- VCr [Pm-3m]: r2SCAN volume 12.8 Å³ per atom